DFT results

α-quartz silicon dioxide, Be_Si defect
functional: r2SCAN
r_min(Be–O), charge state q = -1: 1.56 angstrom
beryllium displacement from the lattice site in the -1 charge state: 0.16 angstrom
r_min(Be–O), charge state q = -2: 1.61 angstrom
beryllium displacement from the lattice site in the -2 charge state: 0.07 angstrom

magnesium aluminum oxide spinel (#227), Be_Al defect
functional: HSE06
r_min(Be–O), charge state q = +1: 1.63 angstrom
beryllium displacement from the lattice site in the +1 charge state: 0.51 angstrom
r_min(Be–O), charge state q = 0: 1.63 angstrom
beryllium displacement from the lattice site in the 0 charge state: 0.33 angstrom
r_min(Be–O), charge state q = -1: 1.89 angstrom
beryllium displacement from the lattice site in the -1 charge state: 0.03 angstrom

ferroelectric orthorhombic hafnium dioxide, Be_Hf defect
functional: r2SCAN
remark: this charge state isn't settled
r_min(Be–O), charge state q = +2: 1.63 angstrom
beryllium displacement from the lattice site in the +2 charge state: 0.94 angstrom
r_min(Be–O), charge state q = +1: 1.60 angstrom
beryllium displacement from the lattice site in the +1 charge state: 0.94 angstrom